{"formula": "Zr3Zn", "sg": "I4/mmm", "xc": "DFT-r2SCAN", "coherence length without defects in r2SCAN [nm]": 1687, "London penetration depth without defects in r2SCAN [nm]": 74, "product of λ and the phonons' mean square energy in r2SCAN [meV²]": 99, "logarithmic mean energy of the phonons that couple in r2SCAN [meV]": 14.0}
{"formula": "cubic Rh3BiH", "sg": "Pm-3m", "xc": "DFT-r2SCAN", "coherence length without defects in r2SCAN [nm]": 473, "London penetration depth without defects in r2SCAN [nm]": 70, "product of λ and the phonons' mean square energy in r2SCAN [meV²]": 220, "logarithmic mean energy of the phonons that couple [meV]": 15.0}
{"formula": "Y2H3", "sg": "P42/mcm", "xc": "DFT-r2SCAN", "coherence length without defects in r2SCAN [nm]": 952, "London penetration depth without defects in r2SCAN [nm]": 80, "product of λ and the phonons' mean square energy in r2SCAN [meV²]": 1489, "logarithmic mean energy of the phonons that couple in r2SCAN [meV]": 23.7, "depairing current density without defects [MA/cm²]": 2}